With r2SCAN with semicore states, we obtain for an O atom (bonded to 3 Ga at 1.86 to 2.05 Å) in InGaZnO4 (amorphous, quench rate = 3 K/ps) (defect-free, melt-quenched sample 5) (remark: such values missed their lab check; a learned potential made the glass) a ¹⁷O NMR quadrupolar coupling parameter C_Q of 3.42 MHz.